First-principles data

OH-terminated amorphous SiO₂ (4.1 OH nm⁻²), reaction O-[C5H13O2Si]* + Mo(NtBu)2(NMe2)2 → O-Mo(NtBu)2(NMe2)* + [C5H13O2Si]NMe2 (Mo(NtBu)2(NMe2)2 = bis(tert-butylimido)bis(dimethylamido)molybdenum) at a full inhibitor layer of trimethoxy(propyl)silane (bound by Si(nPr)(OMe)3 + H* → SiC5H13O2* + CH4O; 2.8 per nm²), 1.45 nm² cell, gas at 10 Pa by transition-state theory on HSE06-D3(BJ)//r2SCAN+rVV10 (remark: not checked against measurements; from a constrained structure, not a true saddle; one patch of a glass that a learned potential made; the slab has a lower form; with estimated vibrations) -> Arrhenius activation energy of the reaction from the adsorbed state (250 °C) 5.12 eV, log10 of the rate constant of the reaction from the adsorbed state in s⁻¹ (250 °C) -41.6, log10 of the reaction probability per collision (250 °C) -54.6